Simulation summary

We ran HSE06 hybrid DFT on a Zr atom occupying a Si lattice site in zinc-blende Ge0.5Si0.5 (ordered configuration, neutral defect, Zr displaced from the lattice site on relaxation) (remark: from a small supercell, whose images affect the defect strongly) and found that its distance from Zr to Ge (the 3 nearest Ge among the neighbors of Zr and of its starting site) is 2.56 Å, its stretching force constant between Zr and Ge (the 3 nearest Ge among the neighbors of Zr and of its starting site) is 10.1 eV/Å², its distance from Zr to Ge (the 4th nearest Ge among the neighbors of Zr and of its starting site) is 2.91 Å and its stretching force constant between Zr and Ge (the 4th nearest Ge among the neighbors of Zr and of its starting site) is 2.9 eV/Å².